First-principles data

| Crystal | Symmetry | System | Functional | Remark | Result |
|---|---|---|---|---|---|
| the gas-phase protolysis Ta(CH3)3Cl2 + HI → Ta(CH3)2Cl2I + CH4 | - | - | transition-state theory with Eckart tunneling on ωB97M-V//ωB97X-D3(BJ) | this method missed its lab check on rates | log10 rate constant (cm3 molecule-1 s-1, 100 °C, high-P limit) -19.4; log10 rate constant (cm3 molecule-1 s-1, 200 °C, high-P limit) -18.2; log10 rate constant (cm3 molecule-1 s-1, 300 °C, high-P limit) -17.4; log10 rate constant (cm3 molecule-1 s-1, 400 °C, high-P limit) -16.7 |
| 1T-HfS2 | P-3m1 | vanadium (V, which isn't a vacancy) on Hf's site | r²SCAN+rVV10 with HSE06 band edges | such peaks were too low in GaN; this method missed its lab check on levels | peak emission energy E$_{em}$ for electron capture at charge 0 (if radiative) 0.78 eV |
| AlN(0001):F (3 F per 4 top Al) + 6.0 HF nm⁻² | - | reaction HF(g) → HF(surface, split or whole), A = 1.00 nm² per surface cell | r²SCAN+rVV10 | not checked against measurements; a rebuilt layer, which a real surface needn't reach; the polar slab has an unscreened field | mean energy change of the reaction on going from zero to this coverage -2.24 eV; mean ΔE$_{rxn}$ from 4.0 nm⁻² up to this coverage -2.07 eV |
| amorphous In-Ga-Zn oxide (In:Ga:Zn = 3:2:1) | - | 12 non-hydroxyl O atoms (those within 4 Å of the defect) at interstitial H (charge +1; as a hydroxyl; nearest metals Ga at 2.4 Å, Zn at 2.7 Å, In at 2.7 Å, Ga at 2.8 Å and In at 3.2 Å) | r2SCAN | not checked against measurements; a learned potential made the glass; without the cell's charged background, about 0.2 eV higher per unit of positive charge | average O 1s XPS binding-energy shift (initial-state approximation, referenced to the same atoms without the defect) 0.08 eV |
| formation of CH$_3$C(CH$_3$)NC(CH$_3$)N* and H* from CH$_3$CH(CH$_3$)NC(CH$_3$)N* on the Al/Ni-terminated NiAl(110) slab with Al preadsorbed at an areal density of 12.8 nm⁻² | - | lateral cell area: 0.94 nm² | r²SCAN+rVV10//rev-vdW-DF2 | not checked against measurements; the surface itself rearranges | ΔE$_r$ (each adsorbed species calculated separately) 1.10 eV |
| single Ir adatom at a close-packed step on the W(110) surface | - | - | transition-state theory on RPBE with r²SCAN+rVV10's prefactor | the same calculation in r2SCAN+rVV10 missed its lab check on barriers | jump rate per path parallel to the step at its foot, 25 °C 34 s⁻¹; jump rate per path parallel to the step at its foot, 100 °C 5000 s⁻¹ |
| amorphous phase of In-Ga-Zn-O with 2:1:1 cation stoichiometry | - | O atom (bonded to 1 In and 2 Zn; to 2 In and 2 Zn without the defect; 2.84 Å from the defect) at an O vacancy with one H 2.2 Å away (charge -1; as H on metal; the missing O was bonded to 1 In and 2 Ga; the metals nearest to the vacant site are Ga at 1.0 Å, Ga at 1.8 Å, In at 2.7 Å, In at 3.0 Å and Zn at 3.4 Å) | HSE06 on r²SCAN geometries | such values missed their lab check; a learned potential made the glass; metals trap two of the electrons, and in HSE06 such forms are almost never as stable as charge +1 | ¹⁷O quadrupole coupling constant (C_Q) 4.72 MHz |
| a single Ge adatom on bare InP(110) | - | - | HSE06//r²SCAN+rVV10 | the same calculation in r2SCAN+rVV10 missed its lab check on barriers | activation energy for adatom hopping along the easiest direction 0.335 eV; second-lowest directional hopping barrier for surface diffusion 0.660 eV |
| F-covered monoclinic ZrO$_2$($\bar{1}$11), 18.0 F atoms/nm² | - | reaction Zr* + 4 F* + 2 Hacac(g) → Zr vacancy + ZrF2(acac)2(g) + 2 HF(g) at a top Zr atom (originally bonded to 6 F; already out on the surface, 6.4 Å from its lattice site), with surface reconstruction, 1.33 nm² surface cell | HSE06-D3(BJ)//r²SCAN+rVV10 | r2SCAN+rVV10 missed its lab check on which materials etch; the last uptake includes an O atom's return to its site; the surface has many rebuilt forms, and lower ones may exist; the surface is metastable, as it has a lower form | net reaction energy per atom removed 2.03 eV |
| germanium (Ge) | - | In at a substitutional site paired with the vacancy (In$_{Ge}$–V$_{Ge}$), at the measured lattice, charge 0, spin 1/2, about C2h symmetry, nucleus: Ge with 3 Ge at 2.45 to 2.49 Å and 1 In at 2.90 Å, 3.8 Å from the atom with the most spin, mean of 4 alike | DD-PBE0 on HSE06 geometries | probably depends on the cell's size; sensitive to the k-mesh | integrated spin magnetization in the atom's Voronoi volume 0.016 electrons |
| rutile TiO2 | P42/mnm | F on O's site next to F on O's site, charge 0, spin 1, about C2 symmetry, nucleus: O with 3 Ti at 1.87 to 2.03 Å, 2.03 Å from the atom with the most spin, mean of 2 alike | HSE06 | the sign means little, as η is near 1 | electric quadrupole interaction constant eQV_zz/h of O-17 1.30 MHz; EFG asymmetry (V$_{xx}$ − V$_{yy}$)/V$_{zz}$ 0.95 |
| elementary step CH$_3$CCH* + * → CH$_2$CCH* + H* on Ir(100) | - | - | harmonic transition-state theory on RPBE//rev-vdW-DF2 | - | log10(k$_1$/s⁻¹), forward step, T = 200 °C 5.5; log10(k$_1$/s⁻¹), forward step, T = 300 °C 6.8; log10(k$_1$/s⁻¹), forward step, T = 400 °C 7.7; log₁₀(k_−1/s⁻¹), reverse step, per site with θ = 1 for each reacting adsorbate, T = 300 °C 6.5; log10 of the reaction probability per incident gas molecule at 300 °C 0.0 |
| clean Mo(100) surface after addition of 1.3 N/nm² | - | recoil ejection of MoN from the surface, collective kick of the MoN unit (shared ligands in) along the surface normal, outward, 9 Mo–Mo and 4 N–Mo bonds to the surface, Mo at −0.60 Å relative to the highest atom, 0.79 nm² cell, 0 K, one 8.047 eV trajectory, departing species = kicked atoms with ligands that went along, minus any shed | r²SCAN molecular dynamics | - | rise of the departing fragment at 15.04 fs 0.54 Å; rise of the departing fragment at 30.85 fs 1.01 Å; rise of the departing fragment at 53.29 fs 1.53 Å; rise of the departing fragment at 75.75 fs 2.03 Å; rise of the departing fragment at 101.01 fs 2.52 Å; rise of the departing fragment at 145.92 fs 3.03 Å |
| cubic OsAl | Pm$\bar{3}$m | free-standing 0.75 nm thick (100) film, 5 atomic layers, Al-terminated on both sides, T = 300 K, transport along [010] | RPBE on rescaled r²SCAN geometries | not checked against measurements | ballistic-limit G/W (chemical potential shift Δμ = -0.2 eV) 7.42 G₀/nm; ballistic-limit G/W (chemical potential shift Δμ = -0.1 eV) 6.16 G₀/nm; ballistic-limit G/W (chemical potential shift Δμ = +0.1 eV) 4.98 G₀/nm; ballistic-limit G/W (chemical potential shift Δμ = +0.2 eV) 4.37 G₀/nm |
| Ag_n cluster (n = 6) on silylated α-cristobalite SiO$_2$(101) (OSiMe3 coverage 2.4 nm⁻², OH coverage 2.4 nm⁻²) | - | lowest-energy structure found, unreacted with the surface | rev-vdW-DF2 | the same calculation in r2SCAN+rVV10 missed its lab check; an atom lies within the surface; may include a change of the surface itself; includes the cost of raising sunken adatoms to the surface | E$_b$/n relative to isolated adatoms (positive = attractive) 1.28 eV |
| slab model of the tetragonal HfO$_2$ (110) surface (P42/nmc, free-standing, 2 cation layers) | - | indexed with a = 3.6 Å, b = 3.6 Å, c = 5.2 Å, slab cell relaxed in plane, per-area values normalized to the as-cut area, no adsorbates | one-shot HSE06 on r²SCAN+rVV10 orbitals and geometries | not checked against measurements; the film left that phase as it relaxed, and what it became depends on the search; the k-mesh can miss a band edge | E$_{vac}$ − E$_{VBM}$ averaged over both surfaces 9.54 eV; χ (mean of both faces) 2.64 eV; calculated band gap (counting any surface states) 6.90 eV |